Calculated properties

VNiAl2 (space group P4/mmm)
functional: r²SCAN
states at the Fermi level: 0.49 per eV per atom

SrMg2AuSi (space group I4mm)
functional: r²SCAN
states at the Fermi level: 0.37 per eV per atom

Ba2Pd6BiAs (space group R-3m)
functional: r²SCAN
states at the Fermi level: 0.53 per eV per atom

Zr6FeTe2 (space group P-62m)
functional: r²SCAN
states at the Fermi level: 0.59 per eV per atom

Ni3CrSe2S2 (space group Cmm2)
functional: r²SCAN
states at the Fermi level: 0.72 per eV per atom

V2Te3 (space group P21/m)
functional: r²SCAN
states at the Fermi level: 0.16 per eV per atom

BiTe (space group P-3m1)
functional: r2SCAN+rVV10
states at the Fermi level: 0.021 per eV per atom

CsCe2NiS5 (space group Immm)
functional: r²SCAN
states at the Fermi level: 0.85 per eV per atom

CaRh2GaSi (space group P4/nmm)
functional: r²SCAN
states at the Fermi level: 0.34 per eV per atom

ThRu2GeSi (space group I4mm)
functional: r²SCAN
states at the Fermi level: 0.45 per eV per atom

LaMg3Pd2 (space group P6/mmm)
functional: r²SCAN
states at the Fermi level: 0.62 per eV per atom

Zr4ZnC2Sb (space group P-6m2)
functional: r²SCAN
states at the Fermi level: 0.51 per eV per atom

Y2NiSi (space group P21/m)
functional: r²SCAN
states at the Fermi level: 0.34 per eV per atom

CaPd2Ag3 (space group P6/mmm)
functional: r²SCAN
states at the Fermi level: 0.28 per eV per atom

Au5AlSn4 (space group P-1)
functional: r²SCAN
states at the Fermi level: 0.36 per eV per atom

La4NiAl12 (space group Im-3m)
functional: r²SCAN
states at the Fermi level: 0.28 per eV per atom

V3Ag (space group Cmmm)
functional: r²SCAN
states at the Fermi level: 0.93 per eV per atom

Cu3Ni3Se8 (space group R-3m)
functional: r²SCAN
states at the Fermi level: 0.55 per eV per atom

ordered MnSb0.5As0.5 (space group P-6m2)
functional: r²SCAN
states at the Fermi level: 0.42 per eV per atom

Cr2Rh5 (space group C2/c)
functional: r²SCAN
states at the Fermi level: 1.08 per eV per atom

Pd6Cu3In (space group P21/m)
functional: r²SCAN
states at the Fermi level: 0.30 per eV per atom

MgRuRhGe (space group F-43m)
functional: r²SCAN
states at the Fermi level: 0.27 per eV per atom

Nb3Fe8Al (space group R3m)
functional: r²SCAN
states at the Fermi level: 0.74 per eV per atom

Ca5(O2)(PO4)3 (space group P63/m)
functional: r²SCAN
states at the Fermi level: 0.052 per eV per atom